First-principles data

| Crystal | Space group | Case | Functional | Remark | Result |
|---|---|---|---|---|---|
| PtKRbH$_2$ | R3m | - | RPA@r2SCAN | - | formation enthalpy -0.32 eV atom⁻¹ |
| La$_2$CaTe$_3$ | P-3m1 | [0001], [1-100] shear strain component = +5.4% | HSE | - | density of electronic states g(E) within roughly 0.2 eV on either side of the Fermi level 0.316 states/eV per atom; strain energy 12.99 meV atom⁻¹; shear stress τ 2.357 GPa |
| SiCl3 | R-3 | at 4 GPa | optPBE-vdW | without LO-TO splitting | highest-frequency Γ mode without LO–TO splitting 622 cm⁻¹ |
| Nb3Au2 | I4/mmm | - | OFR2 | - | density of electronic states g(E) within roughly 0.2 eV on either side of the Fermi level 0.679 states/eV per atom |
| NaK$_2$RbCl$_4$ | P2/m | - | GGA-PBEsol | - | reciprocal of the direction-averaged inverse hole effective mass 1.504 mₑ; Voigt–Reuss–Hill shear modulus 9.94 GPa; Young's modulus E in the Hill approximation 25.39 GPa; ν (Hill average) 0.277; polycrystalline longitudinal sound velocity 3.745 km s⁻¹ |
| SnCd$_4$S$_5$ | I4/mmm | under 0.5 GPa pressure | r²SCAN | - | lattice parameter a 3.909 angstrom; c 27.41 angstrom; density 5.778 g/cm3; mean nearest-neighbour distance 2.702 angstrom; d$_{min}$(S–first shell) 2.685 angstrom; maximum first-shell S–neighbour separation r$_{max}$ 2.827 angstrom |
| SnPd$_5$Se$_2$ | I4/mmm | under biaxial strain of -1.5% in the (001) plane | rVV10 | without LO-TO splitting | highest-frequency Γ mode without LO–TO splitting 213 cm⁻¹ |
| BiScBa$_2$O$_6$ | R-3 | under biaxial strain of -2% in the (0001) plane | SevenNet-0 (machine-learned potential) | - | strain energy 8.881 meV atom⁻¹; mean biaxial stress (tension positive) -4.773 GPa |
| WScN$_3$ | R3c | - | MVS | - | electron band mass 0.61 mₑ |
| In$_2$Tl$_2$BrCl$_5$ | P1 | - | PET-OMAD-S (machine-learned potential) | - | bulk elastic modulus 18 GPa |
| SnSi$_5$ | Imm2 | -3% uniaxial strain parallel to [001] | HSE | - | calculated lowest direct bandgap 1.080 eV |
| AgSr$_2$As | Fm-3m | - | PET-MAD-S 1.6 (machine-learned potential) | - | formation enthalpy -0.81 eV atom⁻¹ |